Computed values

RuNiGa2 (P4/mmm), at 6 GPa | GGA-PBE | density of electronic states g(E) within roughly 0.2 eV on either side of the Fermi level 0.359 states/eV per atom | mean Fermi speed 5.440 10⁵ m/s
Fe3AlGe (Pm-3m) | LAK (remark: doubtful: it includes the strain energy of another functional's geometry) | heat of formation 1.06 eV/atom